Computed values

A gold-for-carbon substitution (Au_C) in zinc blende SiC was studied in HSE06 (remark: a further charge may be stable), where its highest stable charge state equals 3 e and its lowest charge state that is stable equals 0.00 e.

the Cl atom at the [1-100]-axis symmetric tilt grain boundary on the (11-22) plane of hcp Ru (on a Ru site at a distance of 0.9 Å from the grain boundary plane, 1 solute atom per 0.95 nm² of boundary) was studied in r²SCAN (remark: this method missed its lab check), where its dopant or impurity segregation energy, bulk Ru substitutional site as zero (negative if trapped) equals -0.90 eV.

Within r2SCAN on r2SCAN+rVV10 geometries, a C atom (in C5H7O2; bonded to O and 2 C; one of 2 alike) of reacted acetylacetone (enol) (split into C5H7O2 (on Ga) and H (on N)) on bare GaN(10-10) (coverage 1.01 per nm²) (remark: other products may be lower; less sure, as electrons probably drifted into a level that the hole pulls down) is found to have a Bader atomic charge q(C) in the core-hole final state, hole charge counted of -0.39 e and a Bader electrons gained by the adsorbate upon core-hole creation (overestimates the charge transfer) of 0.29.

the reaction CHCC* → CH* + C2* on Co/Si-terminated CoSi2(110) was studied in optB88-vdW//rev-vdW-DF2 (remark: the same calculation in rev-vdW-DF2 missed its lab check), where its activation energy from the adsorbed reactant equals 1.60 eV.